Pb migration along the fcc Rh Σ11 (113)[1-10] symmetric tilt GB by DFT (r2SCAN) (remark: this method missed its lab check) → activation energy for migration of the Pb–vacancy pair on Rh sites along [1-10] 1.75 eV, activation energy for migration of the Pb–vacancy pair on Rh sites along [33-2] 2.42 eV